Task: estimate the DFT-r2SCAN result for Al-site Pd in AlN (aluminum nitride) (charge state -3).
Answer: Bader charge of N (mean over 2 atoms 2.2 Å from the defect's centre) -2.25 e, Bader charge of N (mean over 2 atoms 2.4 Å from the defect's centre) -2.28 e, Bader charge of Al (one atom 2.6 Å from the defect's centre) 2.39 e, Bader charge of Al (mean over 4 atoms 2.9 Å from the defect's centre) 2.39 e, Bader charge of Al (mean over 2 atoms 3.1 Å from the defect's centre) 2.40 e and Bader charge of Al (mean over 3 atoms 3.3 Å from the defect's centre) 2.40 e

Q: What does DFT-r2SCAN give for an O atom (bonded to 1 In and 2 Ga; 2.57 Å from the defect) at interstitial H (charge -1; as a hydroxyl; nearest metals Ga at 2.3 Å, Ga at 2.5 Å, In at 2.5 Å, In at 3.2 Å and In at 3.2 Å) in amorphous In-Ga oxide (In:Ga = 1:1) (remark: not checked against measurements; a learned potential made the glass; metals trap two of the electrons, and in HSE06 such forms are almost never as stable as charge +1; includes a lasting rearrangement of the glass; without the cell's charged background, about 0.2 eV higher per unit of positive charge; with the core hole its sign may differ)?
A: The initial-state O 1s binding-energy shift (relative to its element's mean in the defect-free film) is -0.18 eV and the initial-state O 1s binding-energy shift (relative to the same atom without the defect) is 0.07 eV.

Q: What does RPBE give for hcp-Ru STGB (11-23)[1-100] with Nb solute (solute coverage of one atom per 0.83 nm²) (remark: only its sign in r2SCAN was checked against measurements)?
A: The Rice-Wang change in the work of separation per solute atom (negative if embrittling) (solute left where the cleavage finds it) is 0.33 eV.

Task: estimate the r²SCAN on HSE06 geometries result for Mg on Al's site in θ-Al2O3 in C2/m (charge 0, spin 1/2, on the Al site with 6 O at a mean 1.93 Å, about C1 symmetry, nucleus: Mg with 6 O at 1.96 to 2.12 Å, part of the defect, 2.12 Å from the atom with the most spin) (remark: HSE06, which gave the structure, may spread the hole too far; the isotropic part lacks core polarization).
Answer: isotropic ²⁵Mg hyperfine coupling a 1.69 MHz and axial ²⁵Mg hyperfine coupling b (A∥ = a + 2b) -0.14 MHz

Q: What does PBEsol ΔSCF on r²SCAN+rVV10 geometries give for a C atom (bonded to N and 3 C; one of 2 alike) of intact adsorbed W(NtBu)2(NMe2)2 on bare Mo(110) (coverage 0.65 per nm²) (remark: its lab check passed, but had no case like this; partly dissociated, with a bond stretched by over 18%; at best metastable, as a reacted form is lower)?
A: The core-level C 1s binding energy (from the Fermi level, calibrated to one measured line) is 286.01 eV.

Q: What does HSE06 (relaxed in HSE06) + transition-state theory with r²SCAN prefactors give for an O vacancy with two H inside, in amorphous GaZnO (cation ratio Ga:Zn = 2:1) (site-averaged value) (remark: a learned potential made the glass; not checked against measurements)?
A: The log10 of the lowest-barrier hop's rate per second (charge 0, H moves among the metals, at 100 °C) is 1.9.

Task: estimate the RPBE result for an isolated Au adatom at the A-type step (square microfacet) of Mg(0001) (remark: the same calculation in r2SCAN+rVV10 missed its lab check on metal adatoms; the adatom is metastable, as it's lower once it enters or rearranges the surface).
Answer: adsorption energy at the step's foot, from the free atom (negative if bound) -3.569 eV

Task: estimate the RPBE//rev-vdW-DF2 result for SiHBr3* → SiHBr2* + Br* on the Si-terminated (10-11) surface of hexagonal MoSi2 (remark: not checked against measurements; the surface itself rearranges; a bond is so stretched that an adsorbate may be little more than its pieces).
Answer: reaction energy (each species adsorbed separately) -0.55 eV

Q: What does DD-r²SCAN give for the H interstitial next to Hf-site Sc in monoclinic hafnium oxide (global-minimum configuration found for each charge state) (remark: not checked against measurements)?
A: The transition level above valence band (+1/0) is 0.82 eV, the pressure coefficient of the transition level's height above the valence band (+1/0) is -4 meV/GPa and the pressure coefficient of the transition level's depth below the conduction band (+1/0) is 11 meV/GPa.

Task: estimate the RPBE//rev-vdW-DF2 result for the reaction Ni(tmeda)Cl* + AlH3Cl* → NiH(tmeda)Cl* + AlH2Cl* on Al-terminated Ni2Al3(10-11) (tmeda: tetramethylethylenediamine) (remark: the barrier may be far too high, as the path may not begin at the reactant's lowest pose; only an estimate, as no saddle converged).
Answer: activation barrier from the separately adsorbed reactants 0.82 eV

Q: What does r²SCAN with half a core hole give for an O atom (of a hydroxyl; neighbours Zn at 1.99 Å (which has 4 O), Zn at 2.04 Å (4 O), Zn at 2.07 Å (5 O); H at 0.999 Å; 1.0 Å from the defect) at interstitial H (charge +1; as a hydroxyl; nearest metals Zn at 2.3 Å, Zn at 2.4 Å, Zn at 2.6 Å, Zn at 2.7 Å and Zn at 2.8 Å) in a-InZnO (In:Zn = 1:5) (1 eV line broadening, absolute energy scale set by the measured peak of ZnO) (remark: such values missed their lab check; a learned potential made the glass; includes a lasting rearrangement of the glass)?
A: The onset of the O K-edge absorption (where the cross-section reaches 0.25 Mb) is 533.61 eV, the centroid of the O K-edge absorption (over 528 to 548 eV) is 540.61 eV, the peak energy of the O K-edge absorption (1st of 3 peaks) is 536.1 eV, the peak energy of the O K-edge absorption (2nd of 3 peaks) is 538.7 eV and the peak energy of the O K-edge absorption (3rd of 3 peaks) is 540.8 eV.

Q: What does DFT-r2SCAN give for a Zn atom (bonded to 4 O; to 5 O without the defect; 3.56 Å from the defect) at an O vacancy holding one H (charge -1; as H on metal; the missing O was bonded to 3 Ga; nearest metals Ga at 1.8 Å, Ga at 1.8 Å, Ga at 1.9 Å, Zn at 3.6 Å and Ga at 3.6 Å) in a-GaZnO (Ga:Zn = 5:1) (remark: such values missed their lab check; a learned potential made the glass; metals trap two of the electrons; the sign means little, as η is near 1)?
A: The quadrupole coupling C_Q of ⁶⁷Zn is -22.3 MHz and the field-gradient asymmetry η is 0.90.